Calculated properties

* K₂BaTa₂O₇ (space group I4/mmm): r2SCAN G 60 GPa, modulus of elasticity 152 GPa
* CuInGeSe₄ (space group I4̄): r2SCAN+rVV10 G 20 GPa, modulus of elasticity 52 GPa
* Sc₂O₂S (space group P6₃/mmc): r2SCAN G 75 GPa, modulus of elasticity 193 GPa
* Si₃Te₂S (space group P3̄m1): r2SCAN+rVV10 G 49 GPa, modulus of elasticity 115 GPa
* Tl₂HgSnSe₄ (space group I4̄2m): r2SCAN+rVV10 G 15 GPa, modulus of elasticity 38 GPa
* Li₄CdO₃ (space group R3̄m): r2SCAN G 61 GPa, modulus of elasticity 153 GPa
* V2CP MAX phase (space group P63/mmc): r2SCAN G 164 GPa, modulus of elasticity 400 GPa
* TiNbC2 (space group R-3m): r2SCAN G 210 GPa, modulus of elasticity 507 GPa